Compound, Case, Method, Binding energy Eb of the rhodium 3d5/2 level with respect to the Fermi energy after calibration to one experimental line [eV], Rhodium 3d5/2 core-electron binding energy shift (ΔCEBE) from the same level in the substrate [eV]
bare Rh(111) surface, "surface Rh atom (bonded to 9 Rh, and to O of the adsorbate; 0.1 Å above the adsorbate-free surface's top heavy atom; one of 3 alike) beside intact adsorbed O2, coverage 1.01 per nm²", RPBE ΔSCF on r2SCAN+rVV10 geometries, 307.02, -0.20